Within rev-vdW-DF2, SiH<sub>3</sub>SiHSiH<sub>3</sub> adsorbed on the Si-terminated NiSi<sub>2</sub>(111) surface precovered with 15.6 Si atoms/nm² (1.15 nm² cell) (remark: the surface itself rearranges; the layer rearranges into a lower form than its reference) is found to have a shortest bond from adsorbate Si to surface Si of 2.35 Å, a longest Si-H bond length within the adsorbate of 1.50 Å and a Si-Si bond length within the adsorbate of 2.35 Å. The band of the O-H stretch of OH bonded to Hf (the 3rd highest in wavenumber of 3 such; one mode per cell) at the reacting site before the step Hf-O-H* + SiMe3(NMe2) → Hf-O-SiMe3* + HNMe2 (earlier: HfCl4 binds at O-H and loses Cl as HCl, then H2O replaces the grafted group's Cl with OH, releasing HCl (three times)) on (101)-oriented alpha-cristobalite SiO<sub>2</sub> with 4.9 Q3 Si-OH surface sites per nm² (1.6 nm² cell) was studied in rev-vdW-DF2 (remark: not checked against measurements), where its infrared intensity (per cell, field normal to the surface) equals 20 km/mol.